First-principles data

compound, case, method, ionization potential [eV]
ordered W0.5Mo0.5S2, "freestanding sheet, +0.75% equibiaxial in-plane strain", DFT-PBEsol, 5.90
ordered In0.75Ga0.25Se, "freestanding sheet, +1% equibiaxial in-plane strain", HSE06@PBE, 6.32